Simulation summary

ωB97M-V//r²SCAN+rVV10 run on CH3F on hydroxylated monoclinic ZrO2(-111) with 4.5 bridging OH per nm², not dissociated, surface concentration 0.75E14 cm-2 (remark: not checked against measurements) finished: ΔE_ads (negative means binding) = -0.66 eV
RPBE-D3//r²SCAN+rVV10 run on RuCpEt(CO)2 adsorbed on Si(100)-(2×1), with one Cl on each dimer atom, not dissociated, surface concentration 0.85E14 cm-2 (remark: not checked against measurements) finished: ΔE_ads (negative means binding) = -0.44 eV
RPBE-D3//r²SCAN+rVV10 run on atomic F adsorbed on hydroxylated tetragonal SrTiO3(001), SrO-ended, with 3.3 OH that bridge two Sr and 3.3 lattice OH per nm², θ = 0.83 nm⁻² (remark: not checked against measurements; the real surface's reconstruction is left out; the surface is metastable, as it has a lower form; a bond of the surface opens) finished: ΔE_ads (negative means binding) = -2.92 eV, adsorption energy referenced to half a gas-phase F2 molecule = -1.94 eV
r²SCAN+rVV10 run on SiH(NMe2)3 adsorbed on α-cristobalite SiO2(101) with 4.9 single silanols per nm², coverage 0.61 per nm², intact (remark: this method missed its lab check) finished: ΔE_ads (negative means binding) = -0.96 eV
ωB97M-V//r²SCAN+rVV10 run on SiMe3(NEt2) adsorbed on amorphous Al2O3 with 7.2 OH per nm², coverage 0.90 per nm², intact (remark: not checked against measurements; one small patch, and a learned potential made the glass; the surface is metastable, as it has a lower form) finished: ΔE_ads (negative means binding) = -1.11 eV
ωB97M-V//r²SCAN+rVV10 run on SiH3(NiPr2) on clean Ge(100)-p(2×2) with buckled dimers, not dissociated, surface concentration 0.78E14 cm-2 (remark: the same calculation in r2SCAN+rVV10 missed its lab check) finished: ΔE_ads (negative means binding) = -1.03 eV
rev-vdW-DF2//r²SCAN+rVV10 run on HF adsorbed on amorphous Si3N4 with 4.3 F and 4.3 NH per nm², coverage 0.86 per nm², intact (remark: not checked against measurements; one small patch, and a learned potential made the glass; the surface is metastable, as it has a lower form) finished: ΔE_ads (negative means binding) = -0.56 eV
optB88-vdW//rev-vdW-DF2 run on CH3CH2CH3 on the silicon-terminated IrSi(011) surface, Miller index referred to axes b < a < c (remark: the same calculation in rev-vdW-DF2 missed its lab check) finished: binding energy to the surface (negative if bound) = -0.42 eV, energy of formation from CH4(g) and H2(g) = 0.92 eV
r²SCAN+rVV10//rev-vdW-DF2 run on O3 on Ru(0001) in the presence of preadsorbed EtCp (1.9 ligands/nm²), simulation cell of 1.59 nm² in the surface plane (remark: the same calculation in rev-vdW-DF2 missed its lab check on clean surfaces; includes a transfer of charge that depends on the cell, and is probably overstated; an adsorbed state may be short-lived; only a state on top of the layer, and a chemisorbed one may have been missed; it may split as it lands) finished: binding energy to the surface (negative if bound) = -1.25 eV
vdW-DF2 run on HfCp2Cl2 adsorbed on W(110), with half a layer of O in threefold hollows (2×1), not dissociated, surface concentration 0.88E14 cm-2 (remark: not checked against measurements) finished: ΔE_ads (negative means binding) = -0.82 eV
RPBE//rev-vdW-DF2 run on N2 adsorbed on Ru/Si-terminated CsCl-type RuSi(110) (remark: the same calculation in rev-vdW-DF2 missed its lab check) finished: binding energy to the surface (negative if bound) = -0.13 eV, energy of formation from NH3(g) and H2(g) = 1.48 eV
rev-vdW-DF2 run on adsorbed Al(CH3)3 on Mo(110) with preadsorbed CH3 at 3.6 per nm², simulation cell of 1.12 nm² in the surface plane (remark: this method missed its lab check on clean surfaces) finished: binding energy to the surface (negative if bound) = -1.47 eV
rev-vdW-DF2 run on AlCl3 adsorbed on bare θ-TaN(0001), ending in Ta, not dissociated, surface concentration 1.12E14 cm-2 (remark: the same calculation in r2SCAN+rVV10 missed its lab check; counts from the monomer, though the vapour can be largely dimers; the surface is metastable, as it has a lower form; at best metastable, as a reacted form is lower in r2SCAN+rVV10) finished: ΔE_ads (negative means binding) = -2.59 eV
rev-vdW-DF2 run on F(ads) on Rh(111) (remark: this method missed its lab check) finished: binding energy to the surface (negative if bound) = -3.77 eV, energy of formation from HF(g) and H2(g) = 0.12 eV
r²SCAN+rVV10 run on C2H4 adsorbed on TiN(111) terminated by a complete O layer on the sites of the next N layer, not dissociated, surface concentration 1.08E14 cm-2 (remark: not checked against measurements; an idealized termination) finished: ΔE_ads (negative means binding) = -0.22 eV
HSE06-D3//r²SCAN+rVV10 run on PH3 adsorbate on hydroxylated rutile SnO2(110) with surface densities of 4.7 nm⁻² terminal OH and 4.7 nm⁻² bridging OH, not dissociated, surface concentration 0.78E14 cm-2 (remark: not checked against measurements; depends on the slab's thickness) finished: ΔE_ads (negative means binding) = -0.37 eV
r²SCAN+rVV10 run on SiHMe3 adsorbed on bare Si0.5Ge0.5(100), with buckled dimers (p(2×2)), not dissociated, surface concentration 0.82E14 cm-2 (remark: this method missed its lab check; one random arrangement of the alloy) finished: ΔE_ads (negative means binding) = -0.88 eV
RPBE-D3//r²SCAN+rVV10 run on ZnEt2 adsorbed on fluorinated β-Ga2O3(010), with 2.9 terminal F and 8.7 bridging F per nm², not dissociated, surface concentration 0.73E14 cm-2 (remark: not checked against measurements; the surface is metastable, as it has a lower form; at best metastable, as a reacted form is lower in r2SCAN+rVV10; a bond of the surface opens) finished: ΔE_ads (negative means binding) = -0.79 eV
RPBE-D3//r²SCAN+rVV10 run on W(CO)6 on the monoclinic HfO2(-111) facet, hydroxylated with 2.3 terminal and 2.3 bridging OH per nm² and carrying 2.3 H2O per nm², not dissociated, surface concentration 0.76E14 cm-2 (remark: not checked against measurements) finished: ΔE_ads (negative means binding) = -0.50 eV
RPA+rSE@PBEsol//r²SCAN+rVV10 run on atomic O adsorbed on bare anatase TiO2(101), θ = 0.86 nm⁻² (remark: not checked against measurements) finished: ΔE_ads (negative means binding) = -2.28 eV
rev-vdW-DF2//r²SCAN+rVV10 run on W(CO)6 on an amorphous InGaZnO4 film surface with [OH] = 6.9 nm⁻², not dissociated, surface concentration 0.86E14 cm-2 (remark: not checked against measurements; one small patch, and a learned potential made the glass; the surface is metastable, as it has a lower form) finished: ΔE_ads (negative means binding) = -0.58 eV
HSE06-D3//r²SCAN+rVV10 run on SiH3(NMe2) adsorbed on bare hexagonal La2O3(0001), coverage 0.83 per nm², intact (remark: not checked against measurements) finished: ΔE_ads (negative means binding) = -1.59 eV
rev-vdW-DF2 run on HCl on (010)-oriented NiSi with a mixed Ni/Si terminating layer (crystal axes chosen so that b < a < c) (remark: this method missed its lab check) finished: binding energy to the surface (negative if bound) = -0.23 eV
optB88-vdW//rev-vdW-DF2 run on CH3C(CH3)C(CH3)CH3 adspecies on the Al termination of RuAl(100) (remark: the same calculation in rev-vdW-DF2 missed its lab check) finished: binding energy to the surface (negative if bound) = -0.76 eV, energy of formation from CH4(g) and H2(g) = 3.70 eV
RPBE//rev-vdW-DF2 run on single Cl atom bound to the Si-terminated tetragonal MoSi2(112) slab already carrying 9.7 F adatoms per nm², simulation cell of 1.24 nm² in the surface plane (remark: the same calculation in rev-vdW-DF2 missed its lab check on clean surfaces; the surface itself rearranges; the layer rearranges into a higher form than its reference, and a lower one may exist; may include a further rebuilding of the surface) finished: binding energy to the surface (negative if bound) = -2.39 eV, shift in adsorption energy vs. the clean surface (positive if weaker) = 1.07 eV
r²SCAN+rVV10//rev-vdW-DF2 run on SiI4 adspecies on the Si termination of TaSi2(10-12) (remark: the same calculation in rev-vdW-DF2 missed its lab check; some starts fell apart, so it may be short-lived) finished: binding energy to the surface (negative if bound) = -0.75 eV, E_form (ref. HI(g), SiH4(g), H2(g)) = -3.51 eV
rev-vdW-DF2 run on atomic O adsorbed on clean Nb(110), θ = 0.81 nm⁻² (remark: the same calculation in r2SCAN+rVV10 missed its lab check) finished: ΔE_ads (negative means binding) = -7.96 eV, adsorption energy referenced to half a gas-phase O2 molecule = -4.88 eV
optB88-vdW//rev-vdW-DF2 run on CO2 adsorbed on Ir(111) with an F precoverage of 13.6 nm⁻², simulation cell of 1.03 nm² in the surface plane (remark: the same calculation in rev-vdW-DF2 missed its lab check on clean surfaces) finished: binding energy to the surface (negative if bound) = -0.83 eV
r²SCAN+rVV10 run on BiPh3 adsorbed on bare Cu(111), not dissociated, surface concentration 0.67E14 cm-2 (remark: this method missed its lab check; at best metastable, as a reacted form is lower in r2SCAN+rVV10) finished: ΔE_ads (negative means binding) = -1.89 eV
rev-vdW-DF2//r²SCAN+rVV10 run on OH/α-MoO3(010) adsorption system, bare surface, not dissociated, surface concentration 0.77E14 cm-2 (remark: not checked against measurements) finished: ΔE_ads (negative means binding) = -0.22 eV